Q: What does LDA give for Sc$_{2}$S$_{2}$Te (Immm, orthorhombic) (biaxially strained by +1.5% in the (100) plane)?
A: The calculated direct band gap is 1.118 eV.

Q: What does r2SCAN give for BaLaAuS$_{3}$ (Cmcm, orthorhombic)?
A: The mean atomic volume is 26 A^3/atom.

Q: What does PET-OMat-S (machine-learned potential) give for TiMo$_{2}$Sb (Ama2, orthorhombic)?
A: The bulk modulus B$_{0}$ is 182 GPa.

Task: estimate the r2SCAN+SOC result for NaInSTe (Cc, monoclinic).
Answer: CBM effective mass 0.26 m_0

Q: What does PBEsol+DMFT give for Ru2Ga3 (I4/mmm)?
A: The largest lasting magnetic moment of any d shell in the paramagnetic regime is 0.078 μB, the largest instantaneous d-electron local moment is 1.438 μB and the quasiparticle mass enhancement is 1.100.

Task: estimate the LDA result for RuIr$_{3}$ (I4/mmm, tetragonal).
Answer: electronic density of states near the Fermi level (within about 0.2 eV) 0.888 states/eV per atom and average band velocity magnitude at E$_{F}$ 6.551 10⁵ m/s

Q: What does PBEsol+DMFT give for CaRhMnSi$_{2}$ (I$\bar{4}$m2, tetragonal)?
A: The largest lasting magnetic moment of any d shell in the paramagnetic regime is 2.504 μB and the largest instantaneous d-electron local moment is 2.937 μB.

Q: What does r2SCAN give for YTiNO2 (I212121)?
A: The softest optical mode frequency at q = 0 (negative if unstable) is 55.20 cm⁻¹, the average electronic part of the relative permittivity is 7.164 and the zero-frequency electronic refractive index (directional average) is 2.676.

Task: estimate the r2SCAN result for Ac2NOBr (P3m1).
Answer: length of lattice vector a 4.241 Å, unit-cell edge length c 7.919 Å, volumetric mass density 7.591 g cm⁻³, mean nearest-neighbour distance 2.648 Å and mean Br–neighbor distance (18 nearest neighbors) 3.853 Å

Q: What does N12 give for Co$_{3}$Ge (I4/mmm, tetragonal)?
A: The electronic density of states near the Fermi level (within about 0.2 eV) is 1.346 states/eV per atom, the average band velocity magnitude at E$_{F}$ is 1.905 10⁵ m/s, the spin polarization around the Fermi energy is -41.84 % and the highest spin magnetic moment among all atomic sites is 1.181 μB.

Q: What does r2SCAN+SOC give for In$_{2}$NAs (R3m, rhombohedral)?
A: The mean atomic volume is 21 A^3/atom.

Task: estimate the r2SCAN result for LiBSe$_{2}$ (I$\bar{4}$2d, tetragonal) (pressure: 4.5 GPa).
Answer: relative change in volume ΔV/V$_{0}$ -6.526 %

Q: What does PBEsol give for AlGa$_{3}$GeAs$_{2}$Se (Cm, monoclinic)?
A: The G$_{Hill}$ is 36.52 GPa, the modulus of elasticity (Hill average) is 91.91 GPa, the largest normal-mode wavenumber at the simulation cell's Brillouin-zone center is 365.8 cm⁻¹, the mixing energy relative to Ga$_{4}$GeAs$_{2}$Se and Al$_{4}$GeAs$_{2}$Se in the I$\bar{4}$2m structure is 1.024 meV/atom, the Poisson's ratio from the Hill-averaged bulk and shear moduli is 0.258 and the polycrystalline longitudinal sound velocity is 4.824 km/s.

Task: estimate the HSE12s result for Al3PSb2 (I-4m2).
Answer: calculated band gap 1.4 eV

Task: estimate the PBEsol result for In2Al5As4Sb3 (R3m).
Answer: softest optical mode frequency at q = 0 (negative if unstable) 24.76 cm⁻¹

Q: What does r2SCAN give for CdInGaSe2Te2 (C2) (-1.2% uniaxial strain along [001])?
A: The softest optical mode frequency at q = 0 (negative if unstable) is 49.16 cm⁻¹, the average electronic part of the relative permittivity is 7.401 and the zero-frequency electronic refractive index (directional average) is 2.720.

Task: estimate the HSE06 result for Cd$_{3}$ZnSe$_{3}$Te (Pm, monoclinic) (biaxially strained by -0.8% in the (010) plane).
Answer: softest optical mode frequency at q = 0 (negative if unstable) 36.60 cm⁻¹

Task: estimate the LDA+SOC result for RbScSe2 (P-3m1).
Answer: directionally averaged hole effective mass (harmonic mean) 0.338 m_0

Q: What does r2SCAN+D3(BJ)-ATM give for Mg3ZrAg4 (P4/mmm)?
A: The electronic density of states near the Fermi level (within about 0.2 eV) is 0.491 states/eV per atom.

Q: What does PET-OMat-S (machine-learned potential) give for wurtzite InSb (P63mc) (+0.75% uniaxial strain along [0001])?
A: The softest optical mode frequency at q = 0 (negative if unstable) is 30.99 cm⁻¹.

Task: estimate the MACE-MPA-0 (machine-learned potential) result for Zr2InC (Cm).
Answer: largest normal-mode wavenumber at the simulation cell's Brillouin-zone center 528.3 cm⁻¹

Q: What does r2SCAN give for ordered Mg$_{0.5}$Zn$_{0.5}$O (Pmmn, orthorhombic)?
A: The mean atomic volume is 10 A^3/atom.

Q: What does rev-vdW-DF2+SOC give for TiSi$_{2}$C$_{3}$ (P3m1, trigonal)?
A: The directionally averaged hole effective mass (harmonic mean) is 0.747 m_0.

Task: estimate the PBEsol result for Ca$_{2}$Rh$_{3}$As (R$\bar{3}$m, rhombohedral).
Answer: bulk modulus B$_{0}$ 130 GPa

Q: What does optB88-vdW give for NaKInGaF$_{6}$ (F$\bar{4}$3m, cubic)?
A: The CBM effective mass is 0.79 m_0.

Q: What does PET-MAD-S 1.6 (machine-learned potential) give for Al$_{3}$Au$_{4}$Zn (P4/mmm, tetragonal)?
A: The mean atomic volume is 16 A^3/atom.

Task: estimate the TASK result for ordered Sc$_{0.5}$Al$_{0.5}$N (P3m1, trigonal) (pressure: 5 GPa).
Answer: calculated band gap 4.2 eV

Task: estimate the r2SCAN result for Ir4NiAu (P4/mmm) (remark: without LO-TO splitting).
Answer: highest-frequency Γ mode without LO–TO splitting 237 cm⁻¹

Q: What does PBEsol give for Na$_{2}$CuPS$_{4}$ (I$\bar{4}$, tetragonal) (constrained to the Ag$_{2}$CuPS$_{4}$ lattice)?
A: The softest optical mode frequency at q = 0 (negative if unstable) is -49.46 cm⁻¹, the average electronic part of the relative permittivity is 5.487, the zero-frequency electronic refractive index (directional average) is 2.342 and the double refraction (n$_{e}$ − n$_{o}$) is 0.220.

Q: What does LDA give for Ba$_{3}$Sb$_{2}$O$_{8}$ (R$\bar{3}$m, rhombohedral) (biaxially strained by +1.2% in the (0001) plane)?
A: The calculated direct band gap is 2.728 eV.

Task: estimate the PET-OMAD-S (machine-learned potential) result for VAgAl$_{2}$ (P4/mmm, tetragonal).
Answer: bulk modulus B$_{0}$ 127 GPa

Task: estimate the WC result for AlGaAsSb (Cc, monoclinic) (remark: doubtful: it includes the strain energy of another functional's geometry).
Answer: ΔH$_{f}$ -0.2 eV/atom